Computed values

According to r2SCAN+rVV10, C14H15BrN2O in P-1, triclinic has a minimum C–H interatomic distance of 1.08 angstrom, a minimum C–O interatomic distance of 1.24 angstrom, a minimum C–N interatomic distance of 1.35 angstrom, a NN C–C separation of 1.38 angstrom and a minimum C–Br interatomic distance of 1.86 angstrom.

At the r2SCAN+U level, CdCoSnO4 in Imma, orthorhombic shows a conduction-band density-of-states effective mass of 0.26 m0, an electron effective density of states (Nc) at 300 K of 3.3e+18 per cm³, an energy of the next same-spin conduction band above the lowest conduction band of 2.46 eV, an effective mass (holes) of 2.5 m0, a hole density-of-states effective mass of 5.1 m0 and an effective valence band density of states (300 K) of 2.9e+20 per cm³.

At the r2SCAN level, CaAs2P in P-1, triclinic shows a NN P–P separation of 2.24 angstrom, a minimum As–P interatomic distance of 2.31 angstrom and a minimum Ca–As interatomic distance of 2.99 angstrom.

At the r2SCAN level, Sr2Pt4Zn3Ge in P-4m2 shows a DOS at the Fermi level of 0.42 per eV per atom.

According to r2SCAN+U, Rb2Na4Co2O5 in P42/mnm, tetragonal has an electron effective mass in the ab plane of 0.66 m0 and an electron mass parallel to the c-axis of 0.65 m0.

At the r2SCAN level, La2RhIrB2N2 in P-4m2, tetragonal shows a heat of formation of -1.25 eV atom⁻¹.

At the r2SCAN level, LuCu4Al in Cmmm, orthorhombic shows a DOS at the Fermi level of 0.45 per eV per atom.

At the r2SCAN level, AgGa5Al6 in C2/m shows a ρ × λ (worst axis) of 8.35 ×10⁻¹⁶ Ω m².

According to r2SCAN, Hf4CoAuP2 in Pm, monoclinic has an average QTAIM atomic volume of Hf of 14.1 Å^3, an average QTAIM atomic volume of Co of 17.5 Å^3, an average QTAIM atomic volume of Au of 24.1 Å^3 and an average QTAIM atomic volume of P of 19.8 Å^3.

According to r2SCAN, Cs2TeF7 in C2/c has a splitting between the top valence band and the next same-spin band of 2.30 eV.

At the r2SCAN level, CuIn8 in I4/mmm, tetragonal shows a plasma frequency of 8.29 eV, an rms band velocity at the Fermi level of 12.9 ×10⁵ m/s, a ρ_0λ product of 9.65 ×10⁻¹⁶ Ω m², a minimum plasma frequency of 8.17 eV, an ω_p,max of 8.53 eV and a resistivity × MFP along the best axis of 9.10 ×10⁻¹⁶ Ω m².

According to r2SCAN, SrPd6Ge4 in P-6m2, hexagonal has a ⟨q_Bader⟩(Sr) of 1.38 e, a ⟨q_Bader⟩(Pd) of -0.37 e and a ⟨q_Bader⟩(Ge) of 0.20 e.

At the r2SCAN level, LaSc3Al8 in P3m1, trigonal shows an electron occupation of the 5d subshell per lanthanum atom of 2.7, an occupied La 5d band centre relative to E_F of -2.14 eV, an electron occupation of the 4f subshell per lanthanum atom of 0.2, an occupied La 4f band centre relative to E_F of -1.36 eV, an electron occupation of the 3d subshell per scandium atom of 1.8 and an occupied Sc 3d band centre relative to E_F of -1.38 eV.

At the r2SCAN level, Sr2MgPt4Sb3 in P-4m2 shows an electron occupation of the 5d subshell per platinum atom of 9.3, an occupied Pt 5d band centre relative to E_F of -3.49 eV, an electron occupation of the 5s subshell per antimony atom of 1.7, an occupied Sb 5s band centre relative to E_F of -10.24 eV, an electron occupation of the 5p subshell per antimony atom of 3.8 and an occupied Sb 5p band centre relative to E_F of -3.94 eV.

At the r2SCAN level, Pd5CuZn2 in Pbam, orthorhombic shows a plasma frequency of 4.04 eV, an rms band velocity at the Fermi level of 4.76 ×10⁵ m/s, a ρ_0λ product of 16.0 ×10⁻¹⁶ Ω m², a minimum plasma frequency of 3.29 eV, an ω_p,max of 4.44 eV and a resistivity × MFP along the best axis of 13.7 ×10⁻¹⁶ Ω m².

At the r2SCAN+U+rVV10 level, Ti2I2BrCl in Pmn21, orthorhombic shows a magnitude of C_Q(Cl) of 5.75 MHz and a highest-frequency Cl NQR line of 3.00 MHz.